First-principles data

At the PBEsol ΔSCF on r2SCAN+rVV10 geometries level, a surface Si atom (bonded to 3 Si, and to O of the adsorbate; 1.8 Å below the adsorbate-free surface's top heavy atom) beside reacted Ti(OMe)4 (turned into C4H12ClO4Ti (with Cl from the slab, on Si)) on Si(100)-(2×1):Cl with Cl–Si–Si–Cl dimers (surface coverage 0.85 nm⁻²) (remark: its lab check passed, but had no case like this; other products may be lower) shows a BE(Si 2p3/2) relative to E<sub>vac</sub> of the surface prior to adsorption (single-line experimental calibration) of 105.91 eV and a Si 2p3/2 chemical shift referenced to the substrate's own Si 2p3/2 line of 0.90 eV.
At the RPBE ΔSCF on r2SCAN+rVV10 geometries level, a surface Si atom (bonded to 4 Ni and Si, and to Si of the adsorbate; 0.1 Å above the adsorbate-free surface's top heavy atom) beside intact adsorbed SiI4 on bare NiSi(010), in the setting Pnma, whose b is the shortest axis (coverage 0.89 per nm²) (remark: its lab check passed, but had no case like this; the thin slab distorts; the surface is metastable, as it has a lower form; partly dissociated, with a bond stretched by over 18%; at best metastable, as a reacted form is lower) shows a Si 2p3/2 core-level binding energy (CLBE, Fermi-level reference, aligned to one measured peak) of 99.45 eV and a Si 2p3/2 chemical shift referenced to the substrate's own Si 2p3/2 line of -0.23 eV.